Relaxed structures from a DFT study of the etch step *Zn + *SH + HCl(g) → *Zn-Cl + H2S(g) (HCl turning SH into H2S) on zinc-blende ZnS(110), with one H2S for each top Zn, a third of them split into SH and H

They can include metastable forms and reference structures, such as a clean host or a free molecule. Learned potentials proposed many of the starting structures, and made any amorphous part.

A slab (ClH13S36Zn30), relaxed in r2SCAN+rVV10 with the first 24 atoms held:
80
Lattice="11.3905 0 0 0 10.7391 0 0 0 25" pbc="T T F"
S 1.895 3.932 6.009
S 5.694 3.935 6.002
S 9.492 3.94 6
S 1.895 9.301 6.009
S 5.688 9.309 6
S 9.487 9.304 6.002
Zn 0.001 4.998 6.58
Zn 3.793 4.993 6.576
Zn 7.592 4.996 6.572
Zn 3.789 10.368 6.58
Zn 7.589 10.366 6.572
Zn 11.387 10.363 6.576
Zn 5.689 2.686 7.943
Zn 9.492 2.686 7.937
Zn 5.689 8.055 7.937
Zn 9.491 8.056 7.943
Zn 1.89 2.691 7.958
Zn 1.901 8.06 7.958
S 3.791 1.343 8.073
S 7.591 1.341 8.067
S 11.386 1.336 8.069
S -0.001 6.712 8.073
S 3.794 6.706 8.069
S 7.59 6.71 8.067
S 1.894 4.002 9.923
S 5.706 4.013 9.903
S 9.49 3.995 9.918
S 1.884 9.384 9.911
S 5.69 9.364 9.913
S 9.486 9.363 9.924
Zn 3.79 5.347 9.979
Zn 7.615 5.366 9.973
Zn 11.382 5.354 9.981
Zn 3.802 10.719 9.98
Zn 7.59 10.719 9.976
Zn 11.363 10.734 9.98
Zn 5.692 2.61 11.738
Zn 1.897 7.98 11.747
S 11.379 1.362 11.843
S 7.599 6.727 11.843
S 3.785 1.332 11.854
S 7.598 1.307 11.877
Zn 1.898 2.73 11.88
Zn 9.463 2.718 11.871
S 3.801 6.696 11.863
S 11.377 6.685 11.88
Zn 5.688 8.095 11.869
Zn 9.51 8.098 11.885
S 5.624 4.139 13.575
S 1.972 9.528 13.564
Zn 11.334 5.175 13.658
Zn 7.697 5.327 13.664
Zn 7.656 10.562 13.685
Zn 11.295 10.72 13.682
Zn 4.033 0.106 13.826
S 1.848 3.928 13.831
Zn 3.557 5.431 13.81
S 5.74 9.309 13.813
S 9.434 3.894 13.851
S 9.554 9.278 13.863
H 5.539 3.305 14.636
H 1.978 8.737 14.655
H 0.775 2.405 15.032
H 6.911 7.787 15.004
H 4.377 7.704 15.14
H 8.142 2.295 15.189
H 10.806 7.638 15.241
S 7.502 6.723 15.646
S 7.671 1.143 15.74
S 0.162 1.343 15.663
S 3.999 1.444 15.664
H 6.335 1.481 15.66
S 11.274 6.462 15.746
S 3.752 6.664 15.741
H 1.191 6.824 15.703
H 1.369 0.843 16.024
H 6.282 6.261 16.029
H 4.323 0.459 16.522
H 2.709 8.12 16.859
Cl 2.072 9.135 17.439

A slab (ClH13S36Zn30), relaxed in r2SCAN+rVV10 with the first 24 atoms held:
80
Lattice="11.3905 0 0 0 10.7391 0 0 0 25" pbc="T T F"
S 1.895 3.932 6.009
S 5.694 3.935 6.002
S 9.492 3.94 6
S 1.895 9.301 6.009
S 5.688 9.309 6
S 9.487 9.304 6.002
Zn 0.001 4.998 6.58
Zn 3.793 4.993 6.576
Zn 7.592 4.996 6.572
Zn 3.789 10.368 6.58
Zn 7.589 10.366 6.572
Zn 11.387 10.363 6.576
Zn 5.689 2.686 7.943
Zn 9.492 2.686 7.937
Zn 5.689 8.055 7.937
Zn 9.491 8.056 7.943
Zn 1.89 2.691 7.958
Zn 1.901 8.06 7.958
S 3.791 1.343 8.073
S 7.591 1.341 8.067
S 11.386 1.336 8.069
S -0.001 6.712 8.073
S 3.794 6.706 8.069
S 7.59 6.71 8.067
S 1.893 4 9.926
S 5.704 4.014 9.902
S 9.491 3.996 9.918
S 1.884 9.383 9.915
S 5.691 9.364 9.911
S 9.489 9.362 9.924
Zn 3.785 5.348 9.98
Zn 7.613 5.363 9.971
Zn 11.384 5.357 9.984
Zn 3.802 10.718 9.978
Zn 7.593 10.716 9.974
Zn 11.365 10.735 9.98
Zn 5.695 2.607 11.734
S 3.787 1.332 11.849
S 11.382 1.36 11.844
S 7.597 6.727 11.839
Zn 1.896 7.986 11.757
S 7.6 1.305 11.875
Zn 1.902 2.733 11.888
Zn 9.468 2.713 11.865
S 3.798 6.696 11.863
S 11.378 6.685 11.886
Zn 5.683 8.092 11.864
Zn 9.508 8.097 11.886
S 5.631 4.139 13.567
S 1.963 9.539 13.577
Zn 11.36 5.171 13.663
Zn 7.687 5.343 13.668
Zn 7.638 10.56 13.684
Zn 11.28 10.707 13.675
Zn 4.026 0.106 13.822
S 1.86 3.914 13.846
S 9.436 3.912 13.838
Zn 3.555 5.423 13.806
S 5.727 9.301 13.809
S 9.536 9.275 13.865
H 5.558 3.32 14.64
H 1.969 8.765 14.68
H 6.912 7.793 15.005
H 4.37 7.693 15.143
H 1.11 2.098 15.225
H 10.559 2.232 15.234
H 7.964 2.325 15.163
H 10.831 7.639 15.251
S 4.026 1.477 15.634
S 7.591 1.15 15.728
S 0.079 1.317 15.671
H 6.211 1.405 15.665
S 11.293 6.461 15.75
S 3.763 6.642 15.743
S 7.49 6.724 15.651
H 1.213 6.816 15.714
H 6.26 6.27 16.018
H 4.178 0.489 16.536
H 2.731 8.126 16.878
Cl 2.1 9.173 17.394

A slab (ClH13S36Zn30), relaxed in r2SCAN+rVV10 with the first 24 atoms held:
80
Lattice="11.3905 0 0 0 10.7391 0 0 0 25" pbc="T T F"
S 1.895 3.932 6.009
S 5.694 3.935 6.002
S 9.492 3.94 6
S 1.895 9.301 6.009
S 5.688 9.309 6
S 9.487 9.304 6.002
Zn 0.001 4.998 6.58
Zn 3.793 4.993 6.576
Zn 7.592 4.996 6.572
Zn 3.789 10.368 6.58
Zn 7.589 10.366 6.572
Zn 11.387 10.363 6.576
Zn 5.689 2.686 7.943
Zn 9.492 2.686 7.937
Zn 5.689 8.055 7.937
Zn 9.491 8.056 7.943
Zn 1.89 2.691 7.958
Zn 1.901 8.06 7.958
S 3.791 1.343 8.073
S 7.591 1.341 8.067
S 11.386 1.336 8.069
S -0.001 6.712 8.073
S 3.794 6.706 8.069
S 7.59 6.71 8.067
S 1.894 3.998 9.928
S 5.707 4.013 9.9
S 9.49 3.992 9.924
S 1.881 9.384 9.911
S 5.69 9.365 9.912
S 9.489 9.366 9.923
Zn 11.364 0.003 9.987
Zn 3.788 5.343 9.977
Zn 11.383 5.35 9.978
Zn 7.616 5.365 9.974
Zn 3.799 10.717 9.976
Zn 7.592 10.718 9.973
Zn 5.687 2.606 11.733
Zn 1.898 7.962 11.73
S 3.779 1.33 11.847
S 7.597 6.734 11.841
S 7.601 1.317 11.868
S 11.385 1.365 11.856
Zn 1.901 2.749 11.906
Zn 9.471 2.727 11.89
S 3.804 6.687 11.86
S 11.374 6.676 11.88
Zn 5.681 8.095 11.867
Zn 9.513 8.095 11.877
S 5.613 4.138 13.558
S 1.975 9.484 13.564
Zn 11.354 5.155 13.662
Zn 7.679 5.329 13.655
Zn 7.641 10.574 13.661
Zn 11.321 10.712 13.678
Zn 4.012 0.088 13.804
Zn 3.516 5.422 13.809
S 5.738 9.317 13.811
S 9.546 9.301 13.85
S 1.843 3.9 13.873
S 9.427 3.914 13.866
H 5.55 3.32 14.63
H 1.989 8.69 14.654
H 6.951 7.802 15.017
H 10.53 7.628 15.102
H 4.439 7.682 15.116
H 8.124 2.315 15.172
H 1.639 1.381 15.64
S 3.904 1.447 15.631
S 11.331 6.651 15.64
S 0.263 1.214 15.725
S 7.663 1.16 15.728
H 6.332 1.492 15.675
S 3.812 6.65 15.727
S 7.432 6.687 15.659
H 6.148 6.307 15.958
H 10.298 6.048 16.254
H 0.399 0.094 16.467
H 4.097 0.449 16.515
H 2.751 8.015 16.79
Cl 2.237 9.067 17.463

A slab (ClH11S35Zn30), relaxed in r2SCAN+rVV10 with the first 24 atoms held:
77
Lattice="11.3905 0 0 0 10.7391 0 0 0 25" pbc="T T F"
S 1.895 3.932 6.009
S 5.694 3.935 6.002
S 9.492 3.94 6
S 1.895 9.301 6.009
S 5.688 9.309 6
S 9.487 9.304 6.002
Zn 0.001 4.998 6.58
Zn 3.793 4.993 6.576
Zn 7.592 4.996 6.572
Zn 3.789 10.368 6.58
Zn 7.589 10.366 6.572
Zn 11.387 10.363 6.576
Zn 5.689 2.686 7.943
Zn 9.492 2.686 7.937
Zn 5.689 8.055 7.937
Zn 9.491 8.056 7.943
Zn 1.89 2.691 7.958
Zn 1.901 8.06 7.958
S 3.791 1.343 8.073
S 7.591 1.341 8.067
S 11.386 1.336 8.069
S -0.001 6.712 8.073
S 3.794 6.706 8.069
S 7.59 6.71 8.067
S 1.897 4.003 9.922
S 5.709 4.015 9.902
S 9.496 3.995 9.922
S 1.88 9.383 9.913
S 5.691 9.362 9.914
S 9.483 9.363 9.927
Zn 0 5.354 9.987
Zn 3.793 5.353 9.981
Zn 7.618 5.365 9.976
Zn 3.799 10.713 9.97
Zn 7.589 10.72 9.978
Zn 11.359 10.733 9.981
Zn 5.689 2.615 11.737
Zn 1.9 7.98 11.746
S 3.782 1.335 11.838
S 11.382 1.356 11.847
S 7.598 1.314 11.879
Zn 1.897 2.737 11.881
Zn 9.467 2.724 11.878
S 3.802 6.695 11.861
S 7.603 6.717 11.855
S 11.377 6.688 11.886
Zn 5.694 8.082 11.864
Zn 9.512 8.097 11.888
S 5.595 4.129 13.572
S 1.975 9.512 13.589
Zn 4.03 0.047 13.75
Zn 11.32 5.188 13.682
Zn 7.666 5.315 13.681
Zn 7.656 10.562 13.674
Zn 11.295 10.727 13.69
S 1.831 3.936 13.824
Zn 3.546 5.448 13.832
S 5.755 9.298 13.807
S 9.422 3.899 13.863
S 9.557 9.284 13.866
H 5.493 3.285 14.621
H 2.069 8.658 14.636
H 0.862 2.429 14.986
H 6.895 7.776 15.025
H 8.101 2.291 15.216
H 4.255 7.749 15.172
H 10.809 7.662 15.195
Cl 4.023 1.331 15.593
S 0.208 1.388 15.644
H 6.348 1.414 15.734
S 11.28 6.51 15.75
S 3.607 6.702 15.727
S 7.391 6.674 15.68
H 1.213 6.865 15.703
S 7.678 1.118 15.762
H 1.393 0.863 16.024
H 6.119 6.275 15.965

A slab (ClH11S35Zn30), relaxed in r2SCAN+rVV10 with the first 24 atoms held:
77
Lattice="11.3905 0 0 0 10.7391 0 0 0 25" pbc="T T F"
S 1.895 3.932 6.009
S 5.694 3.935 6.002
S 9.492 3.94 6
S 1.895 9.301 6.009
S 5.688 9.309 6
S 9.487 9.304 6.002
Zn 0.001 4.998 6.58
Zn 3.793 4.993 6.576
Zn 7.592 4.996 6.572
Zn 3.789 10.368 6.58
Zn 7.589 10.366 6.572
Zn 11.387 10.363 6.576
Zn 5.689 2.686 7.943
Zn 9.492 2.686 7.937
Zn 5.689 8.055 7.937
Zn 9.491 8.056 7.943
Zn 1.89 2.691 7.958
Zn 1.901 8.06 7.958
S 3.791 1.343 8.073
S 7.591 1.341 8.067
S 11.386 1.336 8.069
S -0.001 6.712 8.073
S 3.794 6.706 8.069
S 7.59 6.71 8.067
S 1.89 4.001 9.924
S 5.704 4.018 9.898
S 9.495 3.996 9.921
S 1.882 9.384 9.913
S 5.694 9.363 9.91
S 9.484 9.358 9.932
Zn 3.784 5.348 9.979
Zn 7.617 5.364 9.976
Zn 11.385 5.362 9.989
Zn 3.801 10.713 9.969
Zn 7.593 10.72 9.976
Zn 11.359 10.731 9.978
Zn 5.685 2.618 11.733
S 3.781 1.333 11.834
S 11.383 1.354 11.842
Zn 1.9 7.988 11.754
S 7.601 1.326 11.869
Zn 1.896 2.737 11.888
Zn 9.479 2.731 11.883
S 3.796 6.692 11.859
S 7.601 6.707 11.86
S 11.382 6.691 11.892
Zn 5.689 8.07 11.85
Zn 9.505 8.087 11.895
S 5.611 4.124 13.574
S 1.958 9.528 13.603
Zn 7.636 10.561 13.635
Zn 4.023 0.047 13.745
Zn 11.355 5.174 13.676
Zn 7.675 5.306 13.694
Zn 11.27 10.724 13.685
S 1.859 3.917 13.839
Zn 3.555 5.443 13.829
S 5.74 9.291 13.788
S 9.445 3.91 13.859
S 9.53 9.286 13.874
H 5.496 3.278 14.62
H 2.047 8.687 14.659
H 6.872 7.771 14.995
H 1.052 2.218 15.122
H 10.497 2.233 15.233
H 10.86 7.658 15.206
H 4.241 7.752 15.176
Cl 4.053 1.335 15.587
S 0.091 1.378 15.64
S 7.587 1.121 15.747
S 3.625 6.687 15.732
S 7.388 6.689 15.672
H 1.252 6.839 15.722
H 6.213 1.249 15.757
S 11.312 6.498 15.751
H 6.121 6.277 15.97
H 7.527 0 16.488

A slab (ClH11S35Zn30), relaxed in r2SCAN+rVV10 with the first 24 atoms held:
77
Lattice="11.3905 0 0 0 10.7391 0 0 0 25" pbc="T T F"
S 1.895 3.932 6.009
S 5.694 3.935 6.002
S 9.492 3.94 6
S 1.895 9.301 6.009
S 5.688 9.309 6
S 9.487 9.304 6.002
Zn 0.001 4.998 6.58
Zn 3.793 4.993 6.576
Zn 7.592 4.996 6.572
Zn 3.789 10.368 6.58
Zn 7.589 10.366 6.572
Zn 11.387 10.363 6.576
Zn 5.689 2.686 7.943
Zn 9.492 2.686 7.937
Zn 5.689 8.055 7.937
Zn 9.491 8.056 7.943
Zn 1.89 2.691 7.958
Zn 1.901 8.06 7.958
S 3.791 1.343 8.073
S 7.591 1.341 8.067
S 11.386 1.336 8.069
S -0.001 6.712 8.073
S 3.794 6.706 8.069
S 7.59 6.71 8.067
S 1.891 4.002 9.922
S 5.707 4.016 9.901
S 9.494 3.993 9.921
S 1.883 9.385 9.91
S 5.693 9.362 9.912
S 9.483 9.36 9.932
Zn 3.787 5.345 9.977
Zn 7.62 5.366 9.977
Zn 11.38 5.359 9.987
Zn 3.803 10.714 9.971
Zn 7.591 10.721 9.976
Zn 11.359 10.731 9.979
Zn 5.686 2.618 11.737
Zn 1.901 7.976 11.739
S 3.781 1.334 11.84
S 11.381 1.356 11.843
S 7.601 1.327 11.868
Zn 1.893 2.735 11.882
Zn 9.476 2.74 11.893
S 3.8 6.687 11.86
S 7.604 6.709 11.861
S 11.375 6.694 11.885
Zn 5.692 8.069 11.853
Zn 9.505 8.097 11.899
S 5.612 4.125 13.581
S 1.956 9.507 13.587
Zn 7.64 10.573 13.643
Zn 4.014 0.028 13.738
Zn 11.327 5.179 13.667
Zn 7.699 5.292 13.684
Zn 11.28 10.737 13.691
S 1.843 3.933 13.825
Zn 3.556 5.447 13.835
S 5.748 9.293 13.79
S 9.45 3.888 13.877
S 9.537 9.3 13.879
H 5.516 3.284 14.632
H 2.054 8.658 14.635
H 0.843 2.434 14.998
H 6.873 7.763 14.993
H 4.253 7.749 15.181
H 10.847 7.665 15.2
Cl 3.999 1.275 15.614
S 0.193 1.388 15.649
S 7.587 1.163 15.734
S 11.299 6.505 15.747
S 3.616 6.695 15.734
S 7.407 6.688 15.665
H 1.238 6.846 15.711
H 6.215 1.214 15.776
H 1.381 0.861 16.017
H 6.153 6.259 15.977
H 7.608 0.055 16.497

A slab (ClH11S35Zn30), relaxed in r2SCAN+rVV10 with the first 24 atoms held:
77
Lattice="11.3905 0 0 0 10.7391 0 0 0 25" pbc="T T F"
S 1.895 3.932 6.009
S 5.694 3.935 6.002
S 9.492 3.94 6
S 1.895 9.301 6.009
S 5.688 9.309 6
S 9.487 9.304 6.002
Zn 0.001 4.998 6.58
Zn 3.793 4.993 6.576
Zn 7.592 4.996 6.572
Zn 3.789 10.368 6.58
Zn 7.589 10.366 6.572
Zn 11.387 10.363 6.576
Zn 5.69 2.686 7.943
Zn 9.492 2.686 7.937
Zn 5.688 8.055 7.937
Zn 9.491 8.056 7.943
Zn 1.89 2.691 7.958
Zn 1.901 8.06 7.958
S 3.791 1.343 8.074
S 7.591 1.341 8.067
S 11.386 1.336 8.069
S -0.001 6.712 8.073
S 3.794 6.706 8.069
S 7.59 6.71 8.067
S 1.893 4 9.926
S 5.708 4.015 9.898
S 9.494 3.994 9.922
S 1.878 9.385 9.91
S 5.691 9.365 9.91
S 9.486 9.359 9.932
Zn 3.788 5.345 9.976
Zn 7.618 5.366 9.976
Zn 11.385 5.358 9.989
Zn 3.799 10.715 9.971
Zn 7.592 10.718 9.974
Zn 11.358 10.738 9.982
Zn 5.688 2.616 11.735
Zn 1.898 7.966 11.731
S 3.779 1.336 11.835
S 11.382 1.367 11.848
S 7.6 1.318 11.869
Zn 9.465 2.734 11.888
Zn 1.899 2.755 11.905
S 3.803 6.692 11.854
S 7.599 6.722 11.853
S 11.378 6.674 11.9
Zn 5.689 8.084 11.859
Zn 9.515 8.084 11.89
S 5.591 4.136 13.563
S 1.981 9.503 13.575
Zn 11.3 10.698 13.646
Zn 4.034 0.047 13.74
Zn 11.347 5.152 13.696
Zn 7.66 5.321 13.679
Zn 7.654 10.568 13.656
Zn 3.513 5.441 13.818
S 5.757 9.303 13.803
S 1.842 3.901 13.867
S 9.415 3.909 13.865
S 9.552 9.285 13.87
H 5.488 3.294 14.613
H 2.063 8.654 14.626
H 6.887 7.78 15.027
H 8.13 2.309 15.178
H 10.831 7.646 15.19
H 4.242 7.754 15.163
H 1.547 1.552 15.534
Cl 3.997 1.325 15.594
S 7.696 1.143 15.737
S 0.221 1.288 15.685
H 6.372 1.457 15.728
S 3.604 6.7 15.716
S 7.373 6.674 15.68
H 1.228 6.845 15.713
S 11.291 6.499 15.758
H 6.096 6.279 15.955
H 0.448 0.22 16.476

A slab (ClH11S35Zn30), relaxed in r2SCAN+rVV10 with the first 24 atoms held:
77
Lattice="11.3905 0 0 0 10.7391 0 0 0 25" pbc="T T F"
S 1.895 3.932 6.009
S 5.694 3.935 6.002
S 9.492 3.94 6
S 1.895 9.301 6.009
S 5.688 9.309 6
S 9.487 9.304 6.002
Zn 0.001 4.998 6.58
Zn 3.793 4.993 6.576
Zn 7.592 4.996 6.572
Zn 3.789 10.368 6.58
Zn 7.589 10.366 6.572
Zn 11.387 10.363 6.576
Zn 5.689 2.686 7.943
Zn 9.492 2.686 7.937
Zn 5.689 8.055 7.937
Zn 9.491 8.056 7.943
Zn 1.89 2.691 7.958
Zn 1.901 8.06 7.958
S 3.791 1.343 8.073
S 7.591 1.341 8.067
S 11.386 1.336 8.069
S -0.001 6.712 8.073
S 3.794 6.706 8.069
S 7.59 6.71 8.067
S 1.897 4 9.927
S 5.709 4.015 9.9
S 9.496 3.996 9.92
S 1.877 9.382 9.913
S 5.689 9.364 9.912
S 9.486 9.361 9.931
Zn 0.001 5.354 9.99
Zn 3.792 5.351 9.98
Zn 7.618 5.365 9.975
Zn 3.796 10.714 9.969
Zn 7.59 10.716 9.974
Zn 11.359 10.737 9.982
Zn 5.687 2.617 11.736
Zn 1.897 7.962 11.734
S 3.78 1.336 11.836
S 11.384 1.366 11.845
S 7.6 6.726 11.849
S 7.598 1.316 11.869
Zn 9.465 2.73 11.879
Zn 1.903 2.756 11.906
S 3.803 6.69 11.859
S 11.377 6.671 11.901
Zn 5.688 8.084 11.863
Zn 9.519 8.087 11.889
S 5.586 4.136 13.565
S 1.982 9.499 13.574
Zn 11.308 10.704 13.647
Zn 4.03 0.043 13.737
Zn 11.336 5.149 13.701
Zn 7.652 5.322 13.67
Zn 7.657 10.565 13.654
Zn 3.504 5.433 13.822
S 5.759 9.304 13.808
S 1.831 3.896 13.872
S 9.403 3.908 13.858
S 9.558 9.288 13.869
H 5.5 3.299 14.62
H 2.067 8.652 14.627
H 6.887 7.781 15.027
H 8.16 2.31 15.167
H 10.817 7.649 15.181
H 4.247 7.747 15.152
Cl 3.98 1.314 15.597
H 1.608 1.446 15.584
S 7.713 1.15 15.733
S 0.255 1.3 15.677
H 6.394 1.477 15.728
S 3.598 6.704 15.712
S 7.375 6.672 15.678
H 1.217 6.854 15.7
S 11.283 6.505 15.755
H 6.099 6.278 15.954
H 0.352 0.227 16.487

A slab (ClH11S35Zn30), relaxed in r2SCAN+rVV10 with the first 24 atoms held:
77
Lattice="11.3905 0 0 0 10.7391 0 0 0 25" pbc="T T F"
S 1.895 3.932 6.009
S 5.694 3.935 6.002
S 9.492 3.94 6
S 1.895 9.301 6.009
S 5.688 9.309 6
S 9.487 9.304 6.002
Zn 0.001 4.998 6.58
Zn 3.793 4.993 6.576
Zn 7.592 4.996 6.572
Zn 3.789 10.368 6.58
Zn 7.589 10.366 6.572
Zn 11.387 10.363 6.576
Zn 5.689 2.686 7.943
Zn 9.492 2.686 7.937
Zn 5.689 8.055 7.937
Zn 9.491 8.056 7.943
Zn 1.89 2.691 7.958
Zn 1.901 8.06 7.958
S 3.791 1.343 8.073
S 7.591 1.341 8.067
S 11.386 1.336 8.069
S -0.001 6.712 8.073
S 3.794 6.706 8.069
S 7.59 6.71 8.067
S 1.889 4.002 9.923
S 5.709 4.018 9.901
S 9.489 3.995 9.916
S 1.886 9.38 9.913
S 5.687 9.367 9.913
S 9.491 9.359 9.931
Zn 3.787 5.34 9.974
Zn 7.617 5.369 9.973
Zn 11.378 5.358 9.987
Zn 3.8 10.722 9.982
Zn 7.594 10.713 9.973
Zn 11.365 10.733 9.982
Zn 5.702 2.597 11.704
Zn 1.895 7.948 11.728
S 11.386 1.357 11.849
S 7.588 6.749 11.828
S 3.787 1.346 11.853
S 7.605 1.314 11.866
Zn 1.896 2.745 11.89
Zn 9.475 2.722 11.872
S 3.811 6.675 11.859
S 11.369 6.666 11.901
Zn 5.672 8.107 11.877
Zn 9.515 8.102 11.903
S 1.951 9.483 13.546
Cl 5.667 4.024 13.649
Zn 7.689 5.347 13.621
Zn 11.361 5.131 13.688
Zn 7.623 10.584 13.682
Zn 11.289 10.717 13.684
Zn 3.983 0.092 13.802
S 9.413 3.912 13.839
Zn 3.479 5.45 13.804
S 5.716 9.329 13.816
S 1.861 3.874 13.867
S 9.526 9.302 13.878
H 2.026 8.658 14.613
H 6.875 7.754 15.019
H 8.176 2.347 15.123
H 4.247 7.733 15.136
H 10.858 7.641 15.18
H 6.317 1.69 15.558
S 7.336 6.622 15.642
S 7.597 1.248 15.692
S 0.228 1.281 15.685
H 1.649 1.307 15.688
S 3.746 1.335 15.698
S 3.655 6.662 15.71
H 1.238 6.821 15.716
S 11.3 6.488 15.75
H 6.047 6.226 15.875
H 0.179 0.214 16.505
H 3.941 0.279 16.511

A slab (ClH11S35Zn30), relaxed in r2SCAN+rVV10 with the first 24 atoms held:
77
Lattice="11.3905 0 0 0 10.7391 0 0 0 25" pbc="T T F"
S 1.895 3.932 6.009
S 5.694 3.935 6.002
S 9.492 3.94 6
S 1.895 9.301 6.009
S 5.688 9.309 6
S 9.487 9.304 6.002
Zn 0.001 4.998 6.58
Zn 3.793 4.993 6.576
Zn 7.592 4.996 6.572
Zn 3.789 10.368 6.58
Zn 7.589 10.366 6.572
Zn 11.387 10.363 6.576
Zn 5.689 2.686 7.943
Zn 9.492 2.686 7.937
Zn 5.689 8.055 7.937
Zn 9.491 8.056 7.943
Zn 1.89 2.691 7.958
Zn 1.901 8.06 7.958
S 3.791 1.343 8.073
S 7.591 1.341 8.067
S 11.386 1.336 8.069
S -0.001 6.712 8.073
S 3.794 6.706 8.069
S 7.59 6.71 8.067
S 1.894 3.998 9.924
S 5.708 4.012 9.905
S 9.495 3.993 9.922
S 1.881 9.389 9.908
S 5.691 9.367 9.911
S 9.483 9.363 9.927
Zn 3.79 5.344 9.973
Zn 7.618 5.363 9.973
Zn 11.385 5.354 9.983
Zn 3.802 10.72 9.981
Zn 7.589 10.724 9.979
Zn 11.357 10.735 9.981
Zn 5.687 2.614 11.743
Zn 1.899 7.982 11.739
S 3.805 6.7 11.843
S 7.599 6.724 11.842
S 3.785 1.329 11.861
S 7.599 1.32 11.877
S 11.375 1.35 11.856
Zn 1.891 2.719 11.875
Zn 9.466 2.728 11.884
S 11.379 6.684 11.883
Zn 5.694 8.098 11.868
Zn 9.512 8.096 11.887
S 5.606 4.146 13.593
S 1.984 9.501 13.573
Zn 11.332 5.182 13.67
Zn 7.68 5.355 13.685
Zn 7.655 10.554 13.665
Zn 11.304 10.699 13.693
Zn 4.036 0.072 13.817
S 1.836 3.916 13.824
Zn 3.546 5.413 13.762
S 5.756 9.302 13.81
S 9.42 3.917 13.861
S 9.553 9.273 13.868
H 5.508 3.307 14.65
H 2.097 8.651 14.617
H 0.711 2.435 15.005
H 6.715 7.796 14.977
H 8.166 2.303 15.173
H 10.879 7.654 15.219
Cl 3.556 6.721 15.593
S 7.388 6.766 15.634
S 7.689 1.152 15.727
S 0.195 1.338 15.666
S 3.961 1.359 15.699
H 6.364 1.5 15.655
H 1.238 6.777 15.74
S 11.299 6.479 15.761
H 1.469 0.945 15.951
H 6.215 6.227 16.033
H 4.397 0.368 16.498
